First-principles data

monoclinic Br5I3V4 (space group Cm) by HSE06+D3(BJ) (remark: not the ground state; doubtful: it includes the strain energy of another functional's geometry) -> alloy formation enthalpy from the P-3m1 parent compounds VI2 and VBr2 13.70 meV per atom